Formula, Space group, Case, Functional, Remark, Result
reaction TiCpCl3* → Ti(cyclo[CCHCHCHCH])Cl3* + H* on Al-terminated γ-TiAl(110) precovered with 7.3 CH3 per nm², -, cell cross-section 1.37 nm^2, harmonic transition-state theory on rev-vdW-DF2, "this method missed its lab check on clean surfaces' barriers; the surface itself rearranges; the layer rearranges into a lower form than its reference; the barrier may be too high, as the path starts above the reactants' lowest state; counts from the reactant's rearranged layer; the top may be too high, as its layer is in a higher form than the reactant's; a lower path, on which other bonds change too, may exist; may be too fast, as any rise to the separated fragments isn't counted", log10 of the forward rate coefficient in s⁻¹ at 200 °C -14.2; log10 of the forward rate coefficient in s⁻¹ at 300 °C -9.6; log10 of the forward rate coefficient in s⁻¹ at 400 °C -6.4
single Nb adatom at a close-packed step on vicinal V(110), -, -, transition-state theory on PBEsol, "the same calculation in r2SCAN+rVV10 missed its lab check on barriers; only a scale, as the barrier is under 3 kT", single-path rate of terrace migration by hopping at 400 °C 1.8e+11 s⁻¹
diamond cubic Si, Fd-3m, "In-C pair (In_Si–C_i), total spin moment of 1 μB in the 0 charge state and 0 μB in the -1 charge state", DD-r2SCAN + one-dimensional multiphonon theory with HSE06 coupling, "other routes probably dominate; such values missed their lab check badly, and real capture can be far faster", "electron-capture cross section of the 0 charge state at room temperature, direct multiphonon process 1e-18 cm²"
amorphous In-Ga oxide (In:Ga = 1:1), -, "O atom (bonded to 2 In and 1 Ga; 3.64 Å from the defect) at an O vacancy with one H 3.2 Å away (charge -1; as H on metal; the missing O was bonded to 3 In and 1 Ga; the metals nearest to the vacant site are Ga at 1.7 Å, In at 1.8 Å, In at 2.5 Å, Ga at 3.6 Å and Ga at 3.7 Å)", r2SCAN, "not checked against measurements; a learned potential made the glass; metals trap two of the electrons, and in HSE06 such forms are almost never as stable as charge +1; without the cell's charged background, about 0.2 eV higher per unit of positive charge; with the core hole its sign may differ", "ΔEB(O 1s, initial state) with respect to the pristine-film O average 0.04 eV; change in the atom's initial-state O 1s binding energy on introducing the defect 0.03 eV"
ZnMgSe2, P-4m2, "La atom occupying a Mg lattice site (La_Mg), chemically ordered alloy", HSE06 + a hydrogenic model with r2SCAN's band mass, less sure for a partly filled d or f shell; the host's gap may be too narrow; this method missed its lab check, (+1/0) thermodynamic transition level above the valence band edge 2.90 eV; donor ionization energy (+1/0) 0.04 eV
gaseous Ru(allyl)2(cod), -, "name: bis(allyl)(1,5-cyclooctadiene)ruthenium", G0W0@ωB97X-D3(BJ)//ωB97X-D3(BJ), not checked against measurements, "binding energy of occupied level 13 counted down from the HOMO, degenerate levels counted once 12.6 eV; binding energy of occupied level 14 counted down from the HOMO, degenerate levels counted once 13.0 eV; binding energy of occupied level 15 counted down from the HOMO, degenerate levels counted once 13.7 eV; binding energy of occupied level 16 counted down from the HOMO, degenerate levels counted once 14.1 eV; binding energy of occupied level 17 counted down from the HOMO, degenerate levels counted once 14.3 eV; binding energy of occupied level 18 counted down from the HOMO, degenerate levels counted once 14.7 eV"
β-Si3N4 (0001) covered by 6.0 F and 6.0 NH per square nanometre, -, "surface F atom (bonded to Si, and to Zr of the adsorbate; level with the adsorbate-free surface's top heavy atom) beside intact adsorbed ZrCl4, coverage 0.67 × 10¹⁴ cm⁻²", r2SCAN ΔSCF on r2SCAN+rVV10 geometries, "its lab check passed, but had no case like this", "EB(F 1s) (adsorbate-free surface E_vac = 0, calibrated to one experimental line) 692.48 eV"
bare InP(110), -, "surface P atom (bonded to 3 In, and to O of the adsorbate; 0.2 Å below the adsorbate-free surface's top heavy atom) beside reacted H2O2 (split into O (on P) and H2O (on In)), coverage 0.68 per nm²", r2SCAN on r2SCAN+rVV10 geometries, other products may be lower, "net Bader charge of the phosphorus atom in the ground state 0.49 e; QTAIM charge of P in the presence of the core hole, including the hole's charge 0.29 e"
"initially bare Si0.5Ge0.5(100), with buckled dimers (p(2×2)), after adsorbing 6.5 H per nm²", -, "removal of one surface atom as SiH(g), 1.23 nm² cell", HSE06//r2SCAN+rVV10, not checked against measurements; an upper bound; one random arrangement of the alloy, "ΔE_removal at the most favorable site found, with any ligands drawn from the surface 6.19 eV"
m-HfO2, -, "vanadium atom occupying a Hf lattice site, charge 0, spin 1/2, about C1 symmetry, nucleus: V with 7 O at 1.84 to 2.34 Å, part of the defect and with the most spin", HSE06, "transition-metal guests' couplings missed their lab check; the orbital term is left out, and may be large", Fermi contact contribution to the ⁵¹V hyperfine coupling -130 MHz; b(⁵¹V) (A∥ = a + 2b) 99.4 MHz
sapphire (Al2O3), -, "Hf-Hf pair (Hf_Al–Hf_Al), charge -2, atom: O with 2 Al at 1.72 to 1.84 Å and 2 Hf at 2.02 Å, 2.0 Å from the defect", HSE06 ΔSCF on r2SCAN geometries, such values missed their lab check, O 1s BE shift vs. pristine crystal -1.48 eV
bare Ir(111), -, "gain peak (mostly the symmetric C-H stretch of CH3 bonded to N) in the infrared difference spectrum (after less before, reacting groups only, field normal to the surface, 20 cm-1 line width) of the step Hf(NMe2)4 → Hf(NMe2)3* + NMe2*, 1.0 nm² cell", r2SCAN+rVV10, such values missed their lab check in r2SCAN+rVV10; the product may have lower forms, harmonic frequency ω 2922 cm^-1